Calculated properties

Q: What does HISS give for an O vacancy with added H near the interface of amorphous Al2O3 on amorphous InGa3Zn2O8 (0.3 Å into the amorphous InGa3Zn2O8 from interface 1) (remark: one site in one model; the glass itself may hold the carrier; the passivant doesn't stay bonded at the defect; includes a wider rearrangement of the stack; its depth differs with its charge; the same calculation in HSE06 missed its lab check)?
A: The (+3/+1) charge transition level above the VBM of amorphous InGa₃Zn₂O₈ is 3.62 eV.